Formula & System & Method & Remark & Result \\
\hline
a-In-Ga-O (cation ratio In:Ga = 2:1) & O atom (bonded to 2 In and 1 Ga at 1.79 to 2.43 Å), defect-free, quenched sample 3 & r2SCAN & such values missed their lab check; a learned potential made the glass & ¹⁷O QCC (C_Q) 5.49 MHz; quadrupole asymmetry parameter η 0.41 \\
amorphous In-Zn oxide (In:Zn = 1:2) & O atom (bonded to 4 Zn; to 1 In and 4 Zn without the defect; 3.77 Å from the defect) at an O vacancy holding two H (charge 0; as two H on metals; the missing O was bonded to 1 In and 3 Zn; nearest metals Zn at 1.9 Å, Zn at 2.0 Å, In at 2.1 Å, Zn at 2.7 Å and Zn at 2.9 Å) & r2SCAN & such values missed their lab check; a learned potential made the glass & ¹⁷O QCC (C_Q) 2.96 MHz; quadrupole asymmetry parameter η 0.61 \\
amorphous In-Zn oxide (In:Zn = 5:1) & O atom (bonded to 3 In and 1 Zn; 1.63 Å from the defect) at an O vacancy holding two H (charge 0; as two H on metals; the missing O was bonded to 3 In; nearest metals In at 1.8 Å, In at 2.3 Å, In at 2.4 Å, In at 3.1 Å and In at 3.3 Å) & LAK on r2SCAN geometries & such values missed their lab check; a learned potential made the glass & ¹⁷O QCC (C_Q) -2.23 MHz \\
amorphous In-Ga-Zn oxide (In:Ga:Zn = 2:1:1) & O atom (bonded to 1 In and 2 Ga; 3.02 Å from the defect) at an O vacancy (charge 0; the missing O was bonded to 3 In and 1 Zn; nearest metals In at 1.8 Å, Zn at 2.1 Å, In at 2.3 Å, In at 2.3 Å and Ga at 3.3 Å) & LAK on r2SCAN geometries & such values missed their lab check; a learned potential made the glass; the sign means little, as η is near 1 & ¹⁷O QCC (C_Q) -4.78 MHz \\
a-Ga-Zn-O (cation ratio Ga:Zn = 2:1) & O atom (bonded to 1 Ga and 2 Zn at 1.79 to 1.98 Å), defect-free, quenched sample 7 & r2SCAN & such values missed their lab check; a learned potential made the glass & ¹⁷O QCC (C_Q) -4.41 MHz; quadrupole asymmetry parameter η 0.81 \\
amorphous In-Ga-Zn oxide (In:Ga:Zn = 2:3:1) & O atom (bonded to 2 In and 2 Ga; 2.94 Å from the defect) at an O vacancy (charge +2; the missing O was bonded to 2 In and 2 Ga; nearest metals Ga at 2.2 Å, In at 2.4 Å, In at 2.5 Å, Ga at 3.0 Å and Ga at 3.3 Å) & HSE06 on r2SCAN geometries & such values missed their lab check; a learned potential made the glass & ¹⁷O QCC (C_Q) -1.90 MHz \\
a-Ga-Zn-O (cation ratio Ga:Zn = 5:1) & O atom (bonded to 3 Ga; 2.76 Å from the defect) (the higher in coupling of 2 such) at an O vacancy holding one H (charge -1; as H on metal; the missing O was bonded to 3 Ga; nearest metals Ga at 1.6 Å, Ga at 2.1 Å, Ga at 2.2 Å, Zn at 3.2 Å and Ga at 3.6 Å) & r2SCAN & such values missed their lab check; a learned potential made the glass; metals trap two of the electrons & ¹⁷O QCC (C_Q) 5.94 MHz; quadrupole asymmetry parameter η 0.12 \\
amorphous In-Ga-Zn oxide (In:Ga:Zn = 1:3:2) & O atom (bonded to 2 Ga and 1 Zn; 1.67 Å from the defect) at interstitial H (charge +1; as a hydroxyl; nearest metals Zn at 2.3 Å, Ga at 2.3 Å, Zn at 2.8 Å, Ga at 2.9 Å and Ga at 3.0 Å) & LAK on r2SCAN geometries & such values missed their lab check; a learned potential made the glass; includes a lasting rearrangement of the glass & ¹⁷O QCC (C_Q) 3.75 MHz \\
a-In-Ga-O (cation ratio In:Ga = 1:1) & O atom (bonded to 2 In and 1 Ga at 1.92 to 2.10 Å), defect-free, quenched sample 6 & HSE06 on r2SCAN geometries & such values missed their lab check; a learned potential made the glass & ¹⁷O QCC (C_Q) 4.57 MHz \\
amorphous InGaZnO4 & O atom (bonded to 2 In and 1 Ga; 3.07 Å from the defect) at an O vacancy with one H 3.4 Å away (charge -1; as H on metal; the missing O was bonded to 3 In and 1 Ga; the metals nearest to the vacant site are Ga at 1.5 Å, Zn at 1.9 Å, Ga at 2.2 Å, Zn at 3.2 Å and Ga at 3.3 Å) & HSE06 on r2SCAN geometries & such values missed their lab check; a learned potential made the glass; metals trap two of the electrons, and in HSE06 such forms are almost never as stable as charge +1 & ¹⁷O QCC (C_Q) -5.64 MHz \\
amorphous In-Ga-Zn oxide (In:Ga:Zn = 10:1:1) & O atom (bonded to 3 In; 3.21 Å from the defect) at interstitial H (charge -1; as H on metal; nearest metals Zn at 1.8 Å, In at 1.9 Å, In at 2.9 Å, In at 3.3 Å and In at 3.4 Å) & r2SCAN & such values missed their lab check; a learned potential made the glass; the structure isn't a minimum in HSE06; usually not the lowest form at this charge & ¹⁷O QCC (C_Q) 5.64 MHz; quadrupole asymmetry parameter η 0.33 \\
a-InGaZnO (In:Ga:Zn = 3:2:1) & O atom (bonded to 4 In; 3.11 Å from the defect) at interstitial H (charge +1; as a hydroxyl; nearest metals In at 2.6 Å, In at 2.7 Å, In at 2.7 Å, Ga at 2.8 Å and In at 3.0 Å) & r2SCAN & such values missed their lab check; a learned potential made the glass & ¹⁷O QCC (C_Q) -2.32 MHz; quadrupole asymmetry parameter η 0.18 \\